Computed values

DFT (r2SCAN) predicts that Bi2 Ca1 Th1 [P4/mmm] has a D_calc of 8.34 g/cm^3, a signed distance to the hull of all other phases (positive above) of 43 meV/atom, a cohesive energy of the solid of 4.08 eV per atom and a density of states at the Fermi level of 0.19 per eV per atom.
DFT (r2SCAN) gives Ta1 Te2 [I4/mmm] a D_calc of 9.09 g/cm^3, a signed distance to the hull of all other phases (positive above) of 276 meV/atom, a cohesive energy of the solid of 4.31 eV per atom and a density of states at the Fermi level of 0.53 per eV per atom. In the lab, Ta1 Te2 (C2/m) shows a density of 9.4 g/cm³.
DFT (PBEsol) gives K1 Ni4 P3 [P4/mmm] a D_calc of 4.94 g/cm^3, a signed distance to the hull of all other phases (positive above) of 37 meV/atom and a density of states at the Fermi level of 0.64 per eV per atom.
DFT (r2SCAN) gives romarchite (SnO) a D_calc of 6.23 g/cm^3 and a cohesive energy of the solid of 4.38 eV per atom. Experiment gives it a density of 6.446 g/cm³ (tetragonal, 273 K) and a cohesive energy of 837.1 kJ/mol (standard enthalpy of atomisation at 298 K).
DFT (PBEsol) predicts that RbPbCl3 [Pnma] has a D_calc of 4.07 g/cm^3 and a signed distance to the hull of all other phases (positive above) of 4 meV/atom.
DFT (r2SCAN) predicts that Fe1 Ga1 Rh2 [P4/mmm] has a D_calc of 10.30 g/cm^3, a signed distance to the hull of all other phases (positive above) of 24 meV/atom, a cohesive energy of the solid of 5.12 eV per atom and a density of states at the Fermi level of 0.31 per eV per atom.
DFT (r2SCAN) gives Be1 Ga2 N2 [Cm] a D_calc of 5.21 g/cm^3 and a cohesive energy of the solid of 4.33 eV per atom.
DFT (r2SCAN) gives Mn1 O4 Sr1 [P2_1/c] a D_calc of 4.02 g/cm^3, a signed distance to the hull of all other phases (positive above) of 21 meV/atom and a cohesive energy of the solid of 4.91 eV per atom.
hybrid DFT (HSE06) gives Ir2 O6 Si1 [Cmmm] a D_calc of 9.70 g/cm^3 and a signed distance to the hull of all other phases (positive above) of 191 meV/atom.
r²SCAN+rVV10 predicts that As1 Ge1 O6 Sb1 [P3] has a D_calc of 5.66 g/cm^3 and a cohesive energy of the solid of 4.44 eV per atom.
DFT (r2SCAN) gives BiSc3(BO3)4 [R32] a D_calc of 4.37 g/cm^3, a signed distance to the hull of all other phases (positive above) of 0 meV/atom and a cohesive energy of the solid of 6.61 eV per atom.
r²SCAN+rVV10 predicts that LaVO4 [P21/c] (no spin) has a D_calc of 5.11 g/cm^3 and a cohesive energy of the solid of 6.74 eV per atom.